{"formula": "product complex of the gas-phase ligand exchange Sc(N(CH3)2)3 + Si2H6 → ScH(N(CH3)2)2 + CH3N(CH3)SiH2SiH3", "case": "singlet state", "xc": "PBE0-D3(BJ)//ωB97X-D3(BJ)", "remark": "not checked against measurements", "relative enthalpy ΔH at 298 K (isolated reactants taken as zero) [kJ mol⁻¹]": -60.3}